Calculated properties

Formula & System & Functional & Electron work function [eV] \\
\hline
C1 Ti2 & (100)-cut slab, around 10 Å in thickness & PBEsol & 2.77 \\